{"formula": "NbSi2", "sg": "P6_222, no. 180", "case": "Pt_Si center", "xc": "RPBE + defect scattering theory", "remark": "not checked against measurements", "residual resistivity in the dilute limit (averaged over directions) [μΩ cm per at.%]": 64.5}
{"formula": "Os", "sg": "P63/mmc", "case": "slip by 1/3[-12-10] on (10-10), under 2% compressive biaxial strain in the plane", "xc": "DFT-r2SCAN", "slip vector length [Å]": 2.683}
{"formula": "bare Mo(110) surface", "case": "N atom (bonded to 2 C and Ti, and to Mo of the surface; one of 3 alike) of intact adsorbed Ti(NMe2)4, coverage 0.89 per nm²", "xc": "r²SCAN ΔSCF on r²SCAN+rVV10 geometries", "remark": "its lab check passed, but had no case like this", "core-level N 1s binding energy (from the Fermi level, calibrated to one measured line) [eV]": 398.64}
{"formula": "first transition state in the aqueous cleavage of the Si-N bond of Si(NHSiH3)2(OH)-NHSiH3 (a cluster model of silicon nitride) by NH2OH (by its O)", "case": "3 further explicit waters, etchant at 1 mol/L, associative path; at this point: Si-O forms", "xc": "ωB97M-V/SMD//B3LYP-D4", "Si-N Wiberg bond order (bond to the leaving group)": 0.72, "intrinsic atomic orbital charge on the central Si [e]": 1.75, "intrinsic atomic orbital charge on the leaving N [e]": -1.18, "Si-O Wiberg bond order (forming bond)": 0.17}
{"formula": "dissociative electron attachment to gas-phase N2H4 yielding NH2⁻ + NH2", "case": "parent molecule: hydrazine", "xc": "CCSD(T)//ωB97X-D3(BJ)", "remark": "not checked against measurements", "thermochemical threshold energy at 0 K [eV]": 1.96}
{"formula": "SiO2(101) (α-cristobalite, 4.9 single SiOH/nm²)", "case": "reaction aniline → NHPh* + H* (by N-H scission, opening one of the surface's Si-O bonds), 1.63 nm² cell", "xc": "r²SCAN+rVV10", "length of the new H-O bond in the product [Å]": 0.99, "length of the new N-Si bond in the product [Å]": 1.73}
{"formula": "amorphous SiN:H containing 20 at.% hydrogen (modeled as Si44N62H26)", "case": "reaction Si-N + HF → Si-F + H-N of one molecule with one Si-N bond, at one 1.76 Å bond picked as typical, with the attacked Si bonded to 4 N, and the leaving N to 1 H and 2 Si at angles of 103° and 121° to the bond", "xc": "PBE0-D3(BJ) on r²SCAN+rVV10 geometries", "remark": "the glass is a bond-switching model", "calculated gap of the cell at Γ (before the molecule comes) [eV]": 6.19, "calculated gap of the cell at Γ (with the molecule beside it, before it reacts) [eV]": 6.16}
{"formula": "the gas-phase reaction Al(C2H5)Br2 → Al(CH2)Br2 + CH3", "xc": "PBE0-D3(BJ)", "remark": "not checked against measurements", "reaction enthalpy at 298 K [kJ/mol]": 344.9, "reaction entropy at 298 K and 1 bar [J/(mol K)]": 161}
{"formula": "isolated Kr⁰–Sn⁰ atom pair", "case": "lowest electronic state found, relative to the separate atoms", "xc": "scalar-relativistic MP2", "remark": "not checked against measurements", "interaction energy (1.5 Å apart) [eV]": 32.81, "interaction energy (1.6 Å apart) [eV]": 22.87, "interaction energy (1.8 Å apart) [eV]": 11.11, "interaction energy (2 Å apart) [eV]": 5.385, "interaction energy (2.2 Å apart) [eV]": 2.574, "interaction energy (2.4 Å apart) [eV]": 1.182}
{"formula": "glassy InGaZnO4", "case": "In atom (bonded to 5 O; 3.24 Å from the defect) at an O vacancy (charge +2; the missing O was bonded to 2 Ga and 1 Zn; nearest metals Ga at 2.1 Å, Zn at 2.2 Å, Ga at 2.6 Å, Zn at 3.0 Å and In at 3.2 Å)", "xc": "DFT-r2SCAN", "remark": "such values missed their lab check, which had only other elements; a learned potential made the glass", "quadrupole coupling C_Q of ¹¹⁵In [MHz]": 155, "field-gradient asymmetry η": 0.64}
{"formula": "clean (-111)-oriented monoclinic HfO2 surface", "case": "Cl atom (in Cl4Si2; bonded to Si; one of 2 alike) of reacted Si2Cl6 (split into Cl4Si2 (on Hf and O) and 2 × Cl (on Hf)), coverage 0.76 per nm²", "xc": "r²SCAN on r²SCAN+rVV10 geometries", "remark": "other products may be lower", "Bader charge of Cl (ground state) [e]": -0.73, "Bader charge of Cl (with the core hole, counting its charge) [e]": 0.03, "adsorbate's gain of Bader electrons with the core hole (which overstates the charge transfer)": 0.17}
{"formula": "amorphous indium gallium zinc oxide with an atomic ratio of In:Ga:Zn = 4:1:1", "case": "O atom (bonded to 3 In and 1 Ga; 3.32 Å from the defect) at an O vacancy holding one H (charge -1; as H on metal; the missing O was bonded to 2 In and 2 Ga; nearest metals Ga at 1.8 Å, Ga at 2.2 Å, In at 2.3 Å, In at 2.3 Å and Ga at 3.4 Å)", "xc": "LAK on r²SCAN geometries", "remark": "such values missed their lab check; a learned potential made the glass; the structure isn't a minimum in HSE06; it may ionize in a larger cell; metals trap two of the electrons, and in HSE06 such forms are almost never as stable as charge +1", "quadrupole coupling C_Q of ¹⁷O [MHz]": -1.98}
{"formula": "the aqueous half-reaction [MoO2F4]²⁻ + H⁺ + e⁻ ⇌ [MoOF4(OH)]²⁻", "xc": "PBE0-D3(BJ)/SMD//B3LYP-D4 with no outer waters", "remark": "the same calculation in ωB97M-V/SMD missed its lab check; the method's mean absolute error on like measurements is 0.38 V", "standard reduction potential vs SHE [V]": 0.20}
{"formula": "m-ZrO2", "case": "Al_Zr center, charge 0, spin 1/2, about C1 symmetry, nucleus: O with 1 Al at 1.86 Å and 2 Zr at 2.04 to 2.16 Å, 2.68 Å from the atom with the most spin", "xc": "r²SCAN on HSE06 geometries", "remark": "a lower, rearranged state exists; in a test radical the isotropic part was over 25% off the all-electron value", "isotropic ¹⁷O hyperfine coupling a [MHz]": -9.02, "axial ¹⁷O hyperfine coupling b (A∥ = a + 2b) [MHz]": -8.23}
{"formula": "O vacancy near the SiO2/Si0.75Ge0.25(110) interface, with Si0.75Ge0.25 strained to Si", "case": "0.6 Å into the amorphous SiO2 from interface 2, at a site bonded to 2 Si", "xc": "DFT-HSE06", "remark": "one site in one model; one charge is only metastable; not converged with the cell's size; this method missed its lab check; includes rebonding", "mass-weighted displacement ΔQ between the charge states (+2/0) [amu^½ Å]": 15.2}
{"formula": "adsorbed layer of N,N'-dimethylacetamidinate (Me-amd) ligands on ruthenium (10-11)", "case": "1.59 nm² cell, Me-amd: N,N'-dimethylacetamidinate", "xc": "RPBE//rev-vdW-DF2", "remark": "not checked against measurements; a forced packing, past saturation", "mean formation energy per adsorbate (4.4 per nm², against CH4(g), NH3(g) and H2(g)) [eV]": 6.53}